Simulation summary

With r2SCAN on r2SCAN+rVV10 geometries, we obtain for a substrate-free film of 7 cation layers cut parallel to (0001) from a wurtzite-type AlN crystal (P63mc) (p(2×2), +P face capped with 3 OH⁻ and −P face with 3 H⁺, 1 In on Al sites per 33 Å², dopants in the central layers) (remark: not checked against measurements) a solution energy (taking up wurtzite InN and giving off wurtzite AlN) of 0.809 eV per In.